Computed values

Q: What does r2SCAN give for CaLaPO4F2 (Cc, No. 9)?
A: The shear modulus G is 25 GPa and the elastic modulus is 68 GPa.